{"formula": "amorphous InGaZnO4 (cooled at 270 K/ps)", "case": "O atom (bonded to 1 Ga and 2 Zn; 3.33 Å from the defect) at an O vacancy holding two H (charge +2; as one H on metal and a hydroxyl; the missing O was bonded to 2 In and 2 Ga; nearest metals Ga at 1.8 Å, In at 2.0 Å, Ga at 2.4 Å, In at 2.6 Å and In at 3.7 Å)", "xc": "LAK on r2SCAN geometries", "remark": "such values missed their lab check; a learned potential made the glass", "oxygen-17 quadrupolar coupling C_Q [MHz]": 5.17}